DFT results

Calculations on Ag₂AlLa (P6₃/mmc) with r2SCAN yield a ρλ along the worst axis of 29.5 ×10⁻¹⁶ Ω m². With r2SCAN+rVV10, we obtain for BiScSe (P4/nmm) a mean Bi Bader volume of 32.5 Å^3, a mean Sc Bader volume of 11.8 Å^3 and a mean Se Bader volume of 31.3 Å^3. Calculations on PSr₂Zn (Amm2) with r2SCAN+rVV10 yield a reflectance at 450 nm of 34 %, a reflectance at 550 nm of 41 %, a reflectance at 633 nm of 34 % and a reflectance at 650 nm of 33 %. Calculations on Ag6SbBr12 (R-3) with r2SCAN+rVV10 yield a mean Bader charge on silver atoms of 0.60 e, a mean Bader charge on antimony atoms of 1.47 e and a mean Bader charge on bromine atoms of -0.42 e. With r2SCAN, we obtain for PtSSe₂Y₄ (P2/m) an unscreened free-carrier plasma energy ħω_p of 2.77 eV, a lowest principal unscreened plasma frequency of 2.52 eV, a lowest plasmon excitation energy of 12.47 eV, a solar absorptance at zero transmittance of 57 %, a light transmittance τv of a 10 nm layer of 57 % and an energy width ΔE of the hyperbolic window of 0.00 eV. With HSE06, we obtain for Ac₂S₆Tl₃Y (C2/m) a computed minimum vertical gap between the valence and conduction bands of 2.72 eV, a computed energy gap including spin-orbit interaction of 2.46 eV and a computed minimum direct band gap with spin-orbit coupling of 2.60 eV. With r2SCAN+rVV10, we obtain for Br₄Cl₂TcTl₂ (C2/m) an effective electron mass in the b direction of 1.1 m_e, a conduction-band effective mass at 8° from the c axis of 1.5 m_e and an electron effective mass at 8° from the normal to the bc plane of 4.2 m_e. Calculations on YFeNi (Imma) with r2SCAN yield a magnetic moment per atom of 0.8 Bohr magnetons per atom. With r2SCAN, we obtain for Mo₄Nb₅Pt (P4/mmm) an interband contribution to ε2 at 0.5 eV of 124, an interband contribution to ε2 at 0.75 eV of 83, an interband contribution to ε2 at 1 eV of 56, an interband contribution to ε2 at 1.25 eV of 52, an interband contribution to ε2 at 1.5 eV of 47 and an interband contribution to ε2 at 2 eV of 28. Calculations on AcAl₂CrO₆ (C2/c) with r2SCAN+U yield a distance to the convex hull of 44 meV per atom, a crystallographic density Dx of 5.84 g/cc and an energy of formation including the spin-orbit interaction of -3.252 eV/atom. With r2SCAN+rVV10, we obtain for CuInTe₃Ti (P2₁/m) a magnitude of CQ(In) of 95.7 MHz, an In NQR frequency ν_NQR (highest line) of 15.7 MHz, a Vzz(Ti) of -1.93 ×10²¹ V/m², an electric field gradient asymmetry η at the titanium nucleus of 0.30, a magnitude of CQ(Ti) of 11.5 MHz and a Ti NQR frequency ν_NQR (highest line) of 2.44 MHz. With r2SCAN, we obtain for BiBrCdS₂ (C2/m) a bulk/shear modulus ratio of 1.90, a longitudinal sound velocity of 3.30 km/s, a transverse elastic wave velocity vt of 1.83 km/s, an average acoustic velocity of 2.04 km/s, a characteristic Debye temperature Θ of 207 K and a lower limit of lattice thermal conductivity of 0.45 W m-1 K-1. Calculations on C₁₂H₂₄N₁₀O₈Zn (P1̄) with r2SCAN+rVV10 yield a DOS effective mass md* of the conduction band of 9.8 m_e, an effective DOS Nc (T = 300 K) of 7.6e+20 per cm³, an energy separation to the next conduction band of 0.12 eV, an effective mass of a hole (m*h) of 1.7 m_e, a hole DOS effective mass of 3.4 m_e and an effective density of states in the valence band at 300 K of 1.6e+20 per cm³. With r2SCAN, we obtain for C₂Ti₃ (Fddd) a wavelength of the dip in R(λ) of 440 nm and a reflectance at the dip of 40 %. Calculations on Au₂K₂NpTe₄ (C2/m) with HSE06 yield a computed bandgap energy of 0.0 eV. Calculations on Co₂SiZr₂ (Cmmm) with r2SCAN yield a minimum cobalt–silicon bond distance d_min of 2.28 Å and a minimum zirconium–cobalt bond distance d_min of 2.63 Å. Calculations on S₂Ta₃ (I4/mmm) with r2SCAN+rVV10 yield a shear modulus of elasticity of 63.6 GPa, a Young modulus of 151 GPa, a Poisson's ratio ν of 0.19, a crystallographic density Dx of 11.6 g/cc, a bulk modulus of 47.0 GPa and an elastic anisotropy (universal index) of 5.0. Calculations on Y4Rh7Si6 (Im-3m) with r2SCAN yield a real part ε1 of the complex permittivity for 633 nm light of 7.5 and an imaginary part of the dielectric constant at a wavelength of 633 nm of 27. With r2SCAN, we obtain for Pd₅Sn₃Sr (Cmcm) a Sr 4d PDOS at EF (states/eV/Sr atom) of 0.42, a Pd 4d PDOS at EF (states/eV/Pd atom) of 0.25, a Sn 5s PDOS at EF (states/eV/Sn atom) of 0.062 and a Sn 5p PDOS at EF (states/eV/Sn atom) of 0.57. Calculations on Cu₅Ga₃La₂ (Ibam) with r2SCAN yield a 5d orbital population per La atom (occupied states) of 2.2, a centre of gravity of the occupied La 5d states with respect to the Fermi energy of -2.36 eV, a 4f orbital population per La atom (occupied states) of 0.2, a centre of gravity of the occupied La 4f states with respect to the Fermi energy of -1.80 eV, a 3d orbital population per Cu atom (occupied states) of 9.7 and a centre of gravity of the occupied Cu 3d states with respect to the Fermi energy of -3.15 eV. Calculations on AgAu₄InMg₂ (R3̄m) with r2SCAN yield an interband contribution to ε2 at 0.5 eV of 91, an interband contribution to ε2 at 0.75 eV of 50, an interband contribution to ε2 at 1 eV of 32, an interband contribution to ε2 at 1.25 eV of 20, an interband contribution to ε2 at 1.5 eV of 22 and an interband contribution to ε2 at 2 eV of 20. With HSE06, we obtain for InSe₆Ta₃ (P6₃/mcm) a computed bandgap energy of 0.0 eV. Calculations on MgNiZr₂ (P4mm) with r2SCAN yield a Vzz(Mg) of -0.31 ×10²¹ V/m², an electric field gradient asymmetry η at the magnesium nucleus of 0.00, a magnitude of CQ(Mg) of 1.51 MHz, a Mg NQR frequency ν_NQR (highest line) of 0.452 MHz, a Vzz(Ni) of -1.32 ×10²¹ V/m² and an electric field gradient asymmetry η at the nickel nucleus of 0.00. Calculations on Mg8InSn4 (Pm-3m) with r2SCAN yield a bulk modulus B of 45 GPa.